a-Al0.5B0.5O0.6N0.6/Si interface
functional: r²SCAN
remark: a learned potential made the glass; this method failed its lab check
insulator density: 2.333 g/cm³
insulator's optical permittivity: 2.924

cubic YP (100) with a cubic ZrC (100) overlayer
functional: r2SCAN+rVV10
work of separation: 1.05 J/m²
shortest distance across: 1.84 Å
contact potential: 0.17 eV

SnSe (010) (Cmcm) with an orthorhombic RuAs2 (101) overlayer
functional: r2SCAN+rVV10
work of separation: 1.31 J/m²
shortest distance across: 2.68 Å
interface dipole: 0.60 eV

tetragonal Ag2BaGeS4 (001)/tetragonal Ba2ZrO4 (001) interface
functional: r2SCAN+rVV10 with HSE06 band edges
valence offset (film less substrate): 0.94 eV
conduction offset (film less substrate): -2.04 eV

HfSn/AlN (0001) Schottky junction
functional: r²SCAN
interface energy: 1.74 J/m²

film of La (111) on KBr (001)
functional: r2SCAN+rVV10 with HSE06 band edges
electron barrier: 1.04 eV

Zr2Si on O-terminated diamond(001)
functional: r²SCAN
interface energy: -4.72 J/m²

Ge/Al0.25Ga0.75As0.0625P0.625Sb0.3125 heterostructure (substrate: GaAs(110))
functional: HSE06+SOC
remark: this method failed a lab check: barrier for electrons
electron barrier from the first layer into the second: 0.206 eV

MoN/6H-SiC (0001) Schottky junction
functional: r2SCAN with HSE06 band edges
remark: this method failed its lab check
electron barrier: 1.26 eV
hole barrier: 1.65 eV

a-Mg0.7Si0.3O1.3/GaN interface
functional: r²SCAN
remark: a learned potential made the glass
insulator density: 2.801 g/cm³
insulator's optical permittivity: 2.596

Zr2Co/4H-SiC (0001) Schottky junction
functional: r2SCAN with HSE06 band edges
remark: this method failed its lab check
electron barrier: 1.20 eV
hole barrier: 1.94 eV

orthorhombic P (010) with a rutile-type IrO2 (100) overlayer
functional: r2SCAN+rVV10
remark: this method failed a lab check: work of separation
work of separation: 2.57 J/m²